Q: What does r²SCAN give for ThFe2Ga2C (P4/mmm) (elements: metals)?
A: The lowest energy change on exchanging the positions of two dissimilar atoms is 2.18 eV.

Q: What does r²SCAN give for CdGaON (Pca21)?
A: The lowest energy change on exchanging the positions of two dissimilar atoms is 1.43 eV.

Task: estimate the r²SCAN result for AuGaO2 (P4_2/mmc).
Answer: lowest energy change on exchanging the positions of two dissimilar atoms 3.56 eV

Q: What does r²SCAN give for Co3Ir3Al2 (P4/mmm) (elements: metals)?
A: The lowest energy change on exchanging the positions of two dissimilar atoms is 0.69 eV.

Task: estimate the r2SCAN+rVV10 result for KAgZrTe2S (P2_1/m) (elements: metals).
Answer: lowest energy change on exchanging the positions of two dissimilar atoms 1.94 eV

Task: estimate the r²SCAN result for L21 Ru2TiSi (elements: metals).
Answer: lowest energy change on exchanging the positions of two dissimilar atoms 1.50 eV

Q: What does r²SCAN give for MnFe3GeTe2Br2 (P3m1) (elements: metals)?
A: The lowest energy change on exchanging the positions of two dissimilar atoms is 1.20 eV.

Q: What does r²SCAN give for TaCo3 (P63/mmc) (elements: metals)?
A: The lowest energy change on exchanging the positions of two dissimilar atoms is 2.41 eV.

Q: What does r²SCAN give for NbCu3Po4 (P-43m) (elements: metals) (remark: another defect is cheaper)?
A: The lowest energy change on exchanging the positions of two dissimilar atoms is 2.68 eV.

Task: estimate the r²SCAN result for Y4Ga2N (I4/mmm).
Answer: lowest energy change on exchanging the positions of two dissimilar atoms 3.65 eV

Task: estimate the r²SCAN result for delafossite AuAlO2 (R-3m) (elements: metals).
Answer: lowest energy change on exchanging the positions of two dissimilar atoms 6.74 eV

Task: estimate the r²SCAN result for Sr2LuGaSe5 (Cmc21) (elements: metals).
Answer: lowest energy change on exchanging the positions of two dissimilar atoms 1.30 eV

Q: What does r2SCAN+rVV10 give for cubic antiperovskite Sr3SnO (elements: metals)?
A: The lowest energy change on exchanging the positions of two dissimilar atoms is 6.73 eV.

Task: estimate the r²SCAN result for HgAl2S4 (Fd-3m) (elements: metals).
Answer: lowest energy change on exchanging the positions of two dissimilar atoms 0.97 eV

Task: estimate the r²SCAN result for Mn5Co6Al (Cmmm).
Answer: lowest energy change on exchanging the positions of two dissimilar atoms -0.35 eV

Task: estimate the r2SCAN+rVV10 result for LaCuTeSe (P2_1/c) (elements: metals) (remark: another defect is cheaper).
Answer: lowest energy change on exchanging the positions of two dissimilar atoms 2.58 eV

Task: estimate the r²SCAN result for MoPt3 (C2/m) (elements: metals).
Answer: lowest energy change on exchanging the positions of two dissimilar atoms -0.04 eV

Task: estimate the r2SCAN+rVV10 result for PtAs2 (Pa-3) (elements: metals).
Answer: lowest energy change on exchanging the positions of two dissimilar atoms 4.57 eV

Q: What does r²SCAN give for Rh2NbGa (I4/mmm)?
A: The lowest energy change on exchanging the positions of two dissimilar atoms is 1.70 eV.

Q: What does r²SCAN give for FeCo2Be (Fm-3m) (elements: metals)?
A: The lowest energy change on exchanging the positions of two dissimilar atoms is 0.04 eV.

Task: estimate the r²SCAN result for Mn3Co20B6 (Fm-3m).
Answer: lowest energy change on exchanging the positions of two dissimilar atoms 0.04 eV

Task: estimate the r²SCAN result for TlCrGeSeS3 (P-1) (elements: metals).
Answer: lowest energy change on exchanging the positions of two dissimilar atoms 1.88 eV

Q: What does r²SCAN give for ZnMnN2 (P3m1) (elements: metals)?
A: The lowest energy change on exchanging the positions of two dissimilar atoms is 1.88 eV.

Task: estimate the r²SCAN result for Fe2Co4NiAl3 (R-3m) (elements: metals).
Answer: lowest energy change on exchanging the positions of two dissimilar atoms 0.14 eV